DFT results

r2SCAN+SOC run on ScAuAg (space group I4mm), under uniaxial strain of -1% in the [110] direction finished: mean atomic volume = 18.2 Å^3/atom